Computed values

Formula & Space group & Theory & Result \\
\hline
Co3CuGa4 & P4/mmm & r2SCAN + SOC & magnetocrystalline anisotropy constant -0.047 MJ/m³; magnetocrystalline energy -0.0094 meV per magnetic atom \\
WNi5Rh2 & C2/m & r2SCAN + SOC & magnetocrystalline anisotropy constant 0.93 MJ/m³; magnetocrystalline energy 0.19 meV per magnetic atom \\
ScTiIn & Cmcm & r2SCAN + SOC & magnetocrystalline anisotropy constant 0.027 MJ/m³; magnetocrystalline energy 0.011 meV per magnetic atom \\
K2MnRh2S6 & C2/m & r2SCAN + SOC & magnetocrystalline anisotropy constant 0.0057 MJ/m³; magnetocrystalline energy 0.0084 meV per magnetic atom \\
Ti2MnPt9 & P4/mmm & r2SCAN + SOC & magnetocrystalline anisotropy constant 0.48 MJ/m³; magnetocrystalline energy 0.54 meV per magnetic atom \\
V6MnRu & Amm2 & r2SCAN + SOC & magnetocrystalline anisotropy constant 0.0070 MJ/m³; magnetocrystalline energy 0.0045 meV per magnetic atom \\
Ni9InGa2 & P4/mmm & r2SCAN + SOC & magnetocrystalline anisotropy constant 0.059 MJ/m³; magnetocrystalline energy 0.0057 meV per magnetic atom \\
KGdTe4 & P4/nbm & r2SCAN + SOC & magnetocrystalline anisotropy constant 0.19 MJ/m³; magnetocrystalline energy 0.24 meV per magnetic atom \\
V3Ru2Rh & P4/mmm & r2SCAN + SOC & magnetocrystalline anisotropy constant -0.20 MJ/m³; magnetocrystalline energy -0.035 meV per magnetic atom \\
Fe3Pt4Zn & Pmmm & r2SCAN + SOC & magnetocrystalline anisotropy constant 0.69 MJ/m³; magnetocrystalline energy 0.16 meV per magnetic atom \\
Fe2Ni6Ge & C2/m & r2SCAN + SOC & magnetocrystalline anisotropy constant 0.26 MJ/m³; magnetocrystalline energy 0.020 meV per magnetic atom; anisotropy field 0.58 T; magnetic hardness parameter 0.51; theoretical (BH)_max 248 kJ/m³ \\
SrCo2Ga & R-3m & r2SCAN + SOC & magnetocrystalline anisotropy constant -0.017 MJ/m³; magnetocrystalline energy -0.0042 meV per magnetic atom \\
Mn2VSe6 & C2/m & r2SCAN + SOC & magnetocrystalline anisotropy constant 0.27 MJ/m³; magnetocrystalline energy 0.11 meV per magnetic atom; anisotropy field 1.6 T; magnetic hardness parameter 1.36; theoretical (BH)_max 37 kJ/m³ \\
HfZr3Mn8 & R3m & r2SCAN + SOC & magnetocrystalline anisotropy constant 0.22 MJ/m³; magnetocrystalline energy 0.033 meV per magnetic atom; anisotropy field 2.0 T; magnetic hardness parameter 1.87; theoretical (BH)_max 15 kJ/m³ \\
NiNb3S6 & P6322 & r2SCAN + SOC & magnetocrystalline anisotropy constant 0.095 MJ/m³; magnetocrystalline energy 0.10 meV per magnetic atom \\
Nb2WCo9 & P4/mmm & r2SCAN + SOC & magnetocrystalline anisotropy constant 0.037 MJ/m³; magnetocrystalline energy 0.0036 meV per magnetic atom \\
Cu3Mn3Se8 & R-3m & r2SCAN + SOC & magnetocrystalline anisotropy constant 0.38 MJ/m³; magnetocrystalline energy 0.22 meV per magnetic atom; anisotropy field 2.5 T; magnetic hardness parameter 1.84; theoretical (BH)_max 28 kJ/m³ \\
NbCo9Al2 & P4/mmm & r2SCAN + SOC & magnetocrystalline anisotropy constant -0.65 MJ/m³; magnetocrystalline energy -0.064 meV per magnetic atom \\
Ni2H & P-3m1 & r2SCAN + SOC & magnetocrystalline anisotropy constant -0.45 MJ/m³; magnetocrystalline energy -0.033 meV per magnetic atom \\
Zn2GaCr3Se8 & R-3m & r2SCAN + SOC & magnetocrystalline anisotropy constant -0.097 MJ/m³; magnetocrystalline energy -0.060 meV per magnetic atom \\
CuMnNbS4 & Imma & r2SCAN + SOC & magnetocrystalline anisotropy constant 0.024 MJ/m³; magnetocrystalline energy 0.019 meV per magnetic atom \\
Ru2MnGe & P4/mmm & r2SCAN + SOC & magnetocrystalline anisotropy constant 0.44 MJ/m³; anisotropy field 1.6 T \\
Ba2La2MnW2O12 & R-3m & r2SCAN + SOC & magnetocrystalline anisotropy constant 0.12 MJ/m³; magnetocrystalline energy 0.20 meV per magnetic atom \\
FeCo4Al5 & P4/mmm & r2SCAN + SOC & magnetocrystalline anisotropy constant -0.053 MJ/m³; magnetocrystalline energy -0.0076 meV per magnetic atom \\